DFT results

bare Ru(0001), tricarbonyl(trimethylenemethane)ruthenium adsorbed on a full inhibitor layer of acetylacetone (enol) (bound by Hacac → C5H7O2* + ½ H2; 2.5 per nm²), less one molecule per cell,, 1.57 nm² cell
functional: optB88-vdW//r2SCAN+rVV10
remark: not checked against measurements; it binds more strongly between the inhibitors
molecular adsorption energy (negative if bound): -0.85 eV

a-Si3N4 with an areal density of 4.3 per nm² for NH2 and 4.3 per nm² for NH, TiCl4 adsorbed on a full inhibitor layer of acetylacetone (enol) (bound by Hacac + NH2* → C5H7O2* + NH3; 3.4 per nm²), 1.16 nm² cell
functional: rev-vdW-DF2//r2SCAN+rVV10
remark: not checked against measurements; one patch of a glass that a learned potential made; the slab has a lower form
molecular adsorption energy (negative if bound): -0.91 eV

clean TiN(100), butylphosphonic acid adsorbed, 1.16 nm² cell
functional: optB88-vdW//r2SCAN+rVV10
remark: not checked against measurements; the adsorbed molecule has all but reacted
molecular adsorption energy (negative if bound): -1.58 eV

amorphous SiO2 with 4.1 OH per nm², RuO4 adsorbed on a full inhibitor layer of trimethoxy(propyl)silane (bound by Si(nPr)(OMe)3 + H* → SiC5H13O2* + CH4O; 2.8 per nm²), 1.45 nm² cell
functional: optB88-vdW//r2SCAN+rVV10
remark: not checked against measurements; one patch of a glass that a learned potential made; the slab has a lower form
molecular adsorption energy (negative if bound): -0.44 eV

a-HfO2 with an OH site density of 6.7 sites/nm², tricarbonyl(trimethylenemethane)ruthenium adsorbed on a full inhibitor layer of butylphosphonic acid (bound by BuPO3H2 + OH* → PC4H10O3* + H2O; 3.3 per nm²), less one molecule per cell,, 1.19 nm² cell
functional: rev-vdW-DF2//r2SCAN+rVV10
remark: not checked against measurements; one patch of a glass that a learned potential made
molecular adsorption energy (negative if bound): -0.76 eV

bare W(110) surface, tricarbonyl(trimethylenemethane)ruthenium adsorbed on a full inhibitor layer of butylphosphonic acid (bound by BuPO3H2 → PC4H10O3* + ½ H2; 5.4 per nm²), 1.48 nm² cell
functional: optB88-vdW//r2SCAN+rVV10
remark: not checked against measurements
molecular adsorption energy (negative if bound): -0.60 eV

bare Pt(111) surface, HfCl4 adsorbed on a full inhibitor layer of bis(dimethylamino)dimethylsilane (bound by SiMe2(NMe2)2 → SiC6H17N2* + ½ H2; 1.2 per nm²), less one molecule per cell,, 1.67 nm² cell
functional: optB88-vdW//r2SCAN+rVV10
remark: not checked against measurements; a better pose may have been missed
molecular adsorption energy (negative if bound): -2.08 eV

a-Al2O3 with an OH site density of 7.2 sites/nm², MoOCl4 adsorbed on a full inhibitor layer of butylphosphonic acid (bound by BuPO3H2 + OH* → PC4H10O3* + H2O; 5.4 per nm²), 1.11 nm² cell
functional: r2SCAN+rVV10
remark: not checked against measurements; one patch of a glass that a learned potential made; the reference layer relaxed to a lower form; the slab has a lower form
molecular adsorption energy (negative if bound): -0.48 eV

bare Cu(111) surface, H2O adsorbed on a full inhibitor layer of aniline (bound by aniline → C6H6N* + ½ H2; 5.4 per nm²), 1.48 nm² cell
functional: optB88-vdW//r2SCAN+rVV10
remark: r2SCAN+rVV10 missed its lab check on layers' densities and losses; the reference surface relaxed to a lower form
molecular adsorption energy (negative if bound): -0.03 eV

a-Ta2O5 with an OH site density of 4.7 sites/nm², HfCl4 adsorbed on a full inhibitor layer of butanethiol (bound by BuSH + OH* → C4H9S* + H2O; 3.1 per nm²), 1.27 nm² cell
functional: r2SCAN+rVV10
remark: not checked against measurements; one patch of a glass that a learned potential made; the slab has a lower form
molecular adsorption energy (negative if bound): -1.55 eV

native copper oxide modeled as Cu2O(100) with 5.6 bridging OH nm⁻², HfCl4 adsorbed on a full inhibitor layer of 3-hexyne (bound by hexyne + H* → C6H11*; 2.8 per nm²), less one molecule per cell,, 1.43 nm² cell
functional: r2SCAN+rVV10
remark: not checked against measurements; includes a rearrangement of the surface
molecular adsorption energy (negative if bound): -1.43 eV

a-TiO2 with an OH site density of 4.1 sites/nm², MoF6 adsorbed, 1.46 nm² cell
functional: r2SCAN+rVV10
remark: not checked against measurements; one patch of a glass that a learned potential made
molecular adsorption energy (negative if bound): -1.05 eV

bare C54 TiSi2(001) surface, trichloro(cyclopentadienyl)hafnium adsorbed, 1.57 nm² cell
functional: RPBE//r2SCAN+rVV10
remark: not checked against measurements; includes a rearrangement of the surface; the slab has a lower form
molecular adsorption energy (negative if bound): -0.88 eV

Ge(100)-(2×1), with one H on each dimer atom, SnCl4 adsorbed, 1.28 nm² cell
functional: optB88-vdW//r2SCAN+rVV10
remark: not checked against measurements
molecular adsorption energy (negative if bound): -0.53 eV

a-InGaZnO4 with an OH site density of 6.9 sites/nm², bis(ethylcyclopentadienyl)ruthenium adsorbed on a full inhibitor layer of (dimethylamino)trimethylsilane (bound by SiMe3(NMe2) + H* → SiC3H9* + C2H7N; 3.4 per nm²), less one molecule per cell,, 1.16 nm² cell
functional: HSE06-D3(BJ)//r2SCAN+rVV10
remark: not checked against measurements; one patch of a glass that a learned potential made; the slab has a lower form
molecular adsorption energy (negative if bound): -0.80 eV

bare Mo(110) surface, bis(ethylcyclopentadienyl)ruthenium adsorbed on a full inhibitor layer of bis(dimethylamino)dimethylsilane (bound by SiMe2(NMe2)2 → SiC6H17N2* + ½ H2; 2.0 per nm²), less one molecule per cell,, 1.54 nm² cell
functional: r2SCAN+rVV10
remark: not checked against measurements
molecular adsorption energy (negative if bound): -2.11 eV